Computed values

compound & space group & theory & enthalpy of formation [eV/atom] \\
\hline
V3Ba2O9 & P2_1, #4 & HSE06 & -2.84 \\
Sr7Hg8CdS16 & P-1 & HSEsol & -1.16 \\
Nb8FeRh23 & P4/mmm & r2SCAN & -0.55 \\
CaPb15O16 & Cm & HSE06+D3 & -1.15 \\
W2Al & I4/mmm & r2SCAN & 0.01 \\
MnPd3O6 & Cmmm & r²SCAN+U & -0.97 \\
Zr2HfN3 & Immm, #71 & r2SCAN & -1.92 \\
Magnéli phase Ti9O17 & - & r2SCAN & -3.30 \\
Ti15FeS32 & C2, #5 & r2SCAN & -1.40 \\
ZnV9 & Cmmm, #65 & r2SCAN & -0.01 \\
ordered Ba0.75Sr0.25O & Pm-3m, #221 & r2SCAN & -2.78 \\
AgLa4 & I4/m, #87 & r2SCAN & -0.10 \\